Simulation summary

- tetragonal NiPtCo₅Fe₇ (space group #99), under 10 GPa: EAM (force field) cell volume per atom 10.9 Å3/atom
- trigonal K₂RbCs₃As₂ (space group #156), using the Cs₃RbK₂Sb₂ cell parameters: WC DOS within ~0.2 eV of EF 0.871 states/eV per atom
- hexagonal Ge₂Sb₂Te₅ (space group #164), strained +1.5% in shear between [1-100] and [0001]: rev-vdW-DF2 calculated band gap 0.00 eV; vs expt.: unstrained Ge2Sb2Te5 (hexagonal, P-3m1): optical gap 0.5 eV
- tetragonal Pt₂ZrY (space group #123): DFT (PBEsol) E_f -1.04 eV/atom
- monoclinic WZrS₄ (space group #10): vdW-DF-cx E_f -1.31 eV/atom
- Mg4SSe2Te (space group C222), C222 order: DFT (PBEsol) cell volume per atom 26.8 Å3/atom
- Ba4CaO5 (space group I4/m): BLYP (remark: doubtful: it includes the strain energy of another functional's geometry) E_f -2.73 eV/atom
- tetragonal CdBaO₂ (space group #123): OFR2 E_f -1.72 eV/atom
- rhombohedral TaLi₇O₆ (space group #146): hybrid DFT (HSE06) calculated band gap 6.14 eV
- rhombohedral RuTiO₃ (space group #161): PET-OMat-S (machine-learned potential) elastic stiffness constant C11 170.7 GPa, elastic stiffness constant C12 260.1 GPa, elastic stiffness constant C13 218.8 GPa, elastic stiffness constant C33 309.8 GPa, elastic stiffness constant C44 112.9 GPa
- trigonal V₂Ta₂NiCo₆ (space group #156), (0001)-plane biaxial strain: -3%: r2SCAN+rVV10 cell volume per atom 11.7 Å3/atom
- La2PdNiPb2 (space group P-6m2): DFT (PBEsol) E_f -0.54 eV/atom
- rhombohedral Sn₂Co₃Nb₂ (space group #160): PET-OMat-S (machine-learned potential) cell volume per atom 16.1 Å3/atom
- tetragonal CuNpSbO (space group #129), strained +5.4% in shear between [110] and [001]: WC net magnetic moment μ 0.82 μB per atom
- tetragonal AlTa₂V₃ (space group #123), using the V₃W₂Al cell parameters: TM DOS within ~0.2 eV of EF 0.946 states/eV per atom
- Rb2AgNiF6 (space group Fm-3m): AM05 DOS within ~0.2 eV of EF 0.155 states/eV per atom, spin polarization P close to the Fermi level 97.37 %, largest on-site spin moment 0.980 μB